Simulation summary

Compound  System  Method  Remark  Result
an isolated pair of neutral Na and Pt atoms  lowest electronic state found, relative to the separate atoms  scalar-relativistic r2SCAN  not checked against measurements  interaction energy at a separation of 0.6 Å 702.2 eV; interaction energy at a separation of 0.7 Å 411.4 eV; interaction energy at a separation of 0.8 Å 252.1 eV
neutral W atom interacting with a neutral Bi atom in vacuum  ΔE = E$_{pair}$ − ΣE_atom, lowest electronic state identified  scalar-relativistic CCSD(T)  not checked against measurements; lacks spin-orbit coupling, which matters here  interaction energy at a separation of 1.2 Å 152.9 eV; interaction energy at a separation of 1.3 Å 101.7 eV; interaction energy at a separation of 1.4 Å 67.56 eV; interaction energy at a separation of 1.6 Å 29.31 eV; interaction energy at a separation of 1.8 Å 11.09 eV; interaction energy at a separation of 2 Å 2.632 eV
neutral Mg atom interacting with a neutral Kr atom in vacuum  ΔE = E$_{pair}$ − ΣE_atom, lowest electronic state identified  scalar-relativistic PBE0  not checked against measurements  interaction energy at a separation of 1.1 Å 62.39 eV; interaction energy at a separation of 1.2 Å 44.56 eV; interaction energy at a separation of 1.3 Å 31.70 eV; interaction energy at a separation of 1.4 Å 22.43 eV; interaction energy at a separation of 1.5 Å 15.86 eV; interaction energy at a separation of 1.6 Å 11.24 eV
neutral Ar atom interacting with a neutral Rh atom in vacuum  ΔE = E$_{pair}$ − ΣE_atom, lowest electronic state identified  scalar-relativistic CCSD(T)  not checked against measurements; less sure, as one determinant describes the pair poorly  interaction energy at a separation of 2.4 Å 0.171 eV
neutral Cr atom interacting with a neutral Tl atom in vacuum  ΔE = E$_{pair}$ − ΣE_atom, lowest electronic state identified  scalar-relativistic CCSD(T)  not checked against measurements; lacks spin-orbit coupling, which matters here  interaction energy at a separation of 1 Å 182.4 eV; interaction energy at a separation of 1.1 Å 120.9 eV; interaction energy at a separation of 1.2 Å 81.96 eV; interaction energy at a separation of 1.3 Å 55.22 eV; interaction energy at a separation of 1.4 Å 37.35 eV; interaction energy at a separation of 1.6 Å 16.92 eV
neutral Ge atom interacting with a neutral Sb atom in vacuum  ΔE = E$_{pair}$ − ΣE_atom, lowest electronic state identified  scalar-relativistic r2SCAN  not checked against measurements  interaction energy at a separation of 1.3 Å 46.04 eV; interaction energy at a separation of 1.4 Å 29.46 eV; interaction energy at a separation of 1.5 Å 18.43 eV; interaction energy at a separation of 1.6 Å 10.97 eV; interaction energy at a separation of 1.8 Å 2.535 eV; interaction energy at a separation of 2 Å -1.091 eV
an isolated pair of neutral Mn and Os atoms  lowest electronic state found, relative to the separate atoms  scalar-relativistic MP2  not checked against measurements; lacks spin-orbit coupling, which matters here; less sure, as one determinant describes the pair poorly; far from CCSD(T), as second order isn't enough  interaction energy at a separation of 1.5 Å 4.832 eV
neutral Ti atom interacting with a neutral Re atom in vacuum  ΔE = E$_{pair}$ − ΣE_atom, lowest electronic state identified  scalar-relativistic ωB97M-V  not checked against measurements; lacks spin-orbit coupling, which matters here  interaction energy at a separation of 1.6 Å 1.998 eV; interaction energy at a separation of 1.8 Å -0.728 eV; interaction energy at a separation of 2 Å -1.238 eV